DFT results

A substitutional In impurity at the Ta site in ferroelectric LiTaO3 (R3c) was studied in r²SCAN, where its Bader charge of the In atom in charge state +2 equals 2.00 e and its Bader charge of the In atom in charge state -2 equals 2.03 e.
The reaction In (adatom) + Ga (top layer) → In (top layer) + Ga (adatom) (incorporation of an adatom) on clean GaN(10-10) surface (A = 1.32 nm² per surface cell) was studied in r2SCAN+rVV10, where its Bader charge of the In atom (in the top layer) equals 1.13 e.
A top In atom (originally bonded to 5 O) carrying 3 Cl and 1 NH3 (the surface has 3 H on its O atoms) on clean In2O3(111) surface of the bixbyite phase (surface area of 1.78 nm² per cell) was studied in r2SCAN+rVV10 (remark: a state may be metastable), where its Bader charge of the In atom equals 1.76 e, its overall QTAIM (Bader) charge of the ligands equals -1.73 e, its displacement of the In atom toward the vacuum equals 2.60 Å, its minimum In-surface bond length equals 2.16 Å and its CN of In to the surface (remaining bonds, excluding ligands) equals 1.
A substitutional In impurity at the Hf site in t-HfO2 was studied in r²SCAN (remark: this charge state isn't settled), where its Bader charge of the In atom in charge state +1 equals 2.02 e.